Calculations on the (001) surface of rock-salt YN [Fm-3m] (4.9 Å film) with HSE06@PBE yield a valence band maximum below the vacuum level of 3.6 eV. Calculations on a neutral Al self-interstitial in GaAlAs$_{2}$ [P3m1] (-0.8% biaxial (0001) strain, 36-atom supercell, elemental reference states) with GGA-PBEsol yield a ΔE$_{f}$ of 1.9 eV. In experiments on CdS (P63mc), the electron affinity is 4.5 eV. Calculations on wurtzite cadmium(II) sulfide (11-20) (thickness t = 10.3 Å) with r2SCAN meta-GGA yield an electron affinity χ of 4.1 eV. When ZnS (cubic, F-43m) is measured, the electron affinity is 3.9 eV (298 K). Calculations on the (11-20) surface of wurtzite ZnS [P63mc] (5.8 Å film) with r2SCAN meta-GGA yield an electron affinity χ of 3.2 eV. Calculations on the neutral B interstitial in alpha-iron disilicide (24-atom supercell, referenced to the pure elements) with r2SCAN meta-GGA (remark: doubtful: it includes the strain energy of another functional's geometry) yield a ΔE$_{f}$ of 2.7 eV. With AM05, we obtain for Se substituting for S in zirconium sulfocarbide MAX phase (substitution level 1/8) a DOS near E$_{F}$ (about ±0.4 eV) of 0.237 states/eV per atom. Calculations on Ru$_{2}$GeSi [P4/mmm] with r2SCAN meta-GGA yield a DOS near E$_{F}$ (about ±0.4 eV) of 0.169 states/eV per atom. With GGA-PBEsol, we obtain for P substituting for Se in Cu3VSe4 [P-43m] (1 in 16) an a-axis lattice constant of 5.508 angstrom, an average nearest-neighbor distance at the 4-coordinate dopant site of 2.247 angstrom and a relative change in volume per atom of -0.420 %. Calculations on Hf3ZrO8 [P1] with GGA-PBEsol yield an a-axis lattice constant of 5.091 angstrom, a cell length b of 5.172 angstrom and a cell length c of 5.258 angstrom. Experimentally, In (I4/mmm) has a mean surface energy of 0.63 J/m² (generally measured just below melting point). Calculations on fcc indium metal (0 0 1) (thickness t = 9.5 Å) with DFT-LDA (remark: doubtful: it includes the strain energy of another functional's geometry) yield a surface energy of 0.6 J/m². With PBE0@PBE, we obtain for hafnon (hafnium orthosilicate) a calculated smallest valence-to-conduction band gap at the same k-point of 8.414 eV. With GGA-PBEsol, we obtain for N substituting for C (next to 4 Sn) in Sn$_{2}$Si$_{3}$C$_{4}$Ge [Cm] (substitution level 1/12) an a-axis lattice constant of 5.866 angstrom, a cell length b of 3.386 angstrom, a cell length c of 14.55 angstrom, an average nearest-neighbor distance at the 4-coordinate dopant site of 2.154 angstrom and a relative change in volume per atom of -0.294 %.